Computed values

Q: What does DFT-r2SCAN give for Al9Ni3Ba2 (space group C2/c, #15)?
A: The 5p orbital population per Ba atom (occupied states) is 5.9, the E_F-referenced center of mass of the occupied Ba 5p partial DOS is -13.02 eV, the 3d orbital population per Ni atom (occupied states) is 8.9, the E_F-referenced center of mass of the occupied Ni 3d partial DOS is -1.97 eV, the 3p orbital population per Al atom (occupied states) is 2.3 and the E_F-referenced center of mass of the occupied Al 3p partial DOS is -3.17 eV.

Task: estimate the DFT-r2SCAN result for Sn2Ni2Sr (space group C2/m, #12).
Answer: Fermi-level density of states 0.53 per eV per atom

Q: What does DFT-r2SCAN give for K2Al2Sb2O7 (space group P-3m1)?
A: The effective mass of electrons is 0.72 m0.

Task: estimate the DFT-r2SCAN result for AlMg6Y (space group Amm2, #38).
Answer: ρλ along the worst axis 15.5 ×10⁻¹⁶ Ω m²

Task: estimate the DFT-r2SCAN result for ScCuIn (space group P-6m2).
Answer: Fermi-level density of states 0.61 per eV per atom

Q: What does r2SCAN+U give for CuCeNa2F8 (space group P-1, #2)?
A: The magnetic moment is 0.08 μ_B/atom.

Task: estimate the DFT-r2SCAN result for MgIr2Si (space group Fm-3m).
Answer: 5d orbital population per Ir atom (occupied states) 8.3, E_F-referenced center of mass of the occupied Ir 5d partial DOS -4.19 eV, 3p orbital population per Si atom (occupied states) 3.0 and E_F-referenced center of mass of the occupied Si 3p partial DOS -6.17 eV

Task: estimate the DFT-r2SCAN result for PtIrMgB (space group Amm2, #38).
Answer: unscreened plasma energy of the conduction electrons 5.22 eV, lowest of the three principal unscreened plasma energies 3.84 eV, energy of the lowest-lying plasmon 16.60 eV, solar energy absorption of an opaque layer 45 %, luminous transmittance of a 10 nm thick film 27 % and width of the hyperbolic frequency range 0.00 eV

Q: What does DFT-r2SCAN give for Ti2NbPt (space group P42/mmc)?
A: The 3d orbital population per Ti atom (occupied states) is 2.9, the E_F-referenced center of mass of the occupied Ti 3d partial DOS is -1.43 eV, the 4d orbital population per Nb atom (occupied states) is 4.4, the E_F-referenced center of mass of the occupied Nb 4d partial DOS is -2.20 eV, the 5d orbital population per Pt atom (occupied states) is 8.8 and the E_F-referenced center of mass of the occupied Pt 5d partial DOS is -4.24 eV.

Task: estimate the DFT-HSE06 result for Rb3Ac2PuO6 (space group C2/m).
Answer: computed band-gap energy 2.18 eV

Q: What does DFT-r2SCAN give for Sc6CO2N3 (space group C2/m, #12)?
A: The elastic constant C44 is 151 GPa, the elastic constant C55 is 151 GPa, the elastic constant C66 is 153 GPa, the elastic constant C15 is 5.0 GPa, the elastic constant C25 is -3.1 GPa and the elastic constant C35 is 1.5 GPa.

Task: estimate the r2SCAN+rVV10 shifted to the HSE06 gap result for C16H16Cl2GaNO3 (space group P-1, #2).
Answer: n(589 nm) at 26° from the a axis 1.63, refractive index at 589 nm in a direction 57° from the b axis 2.00 and refractive index at 589 nm in a direction 37° from the b axis 2.36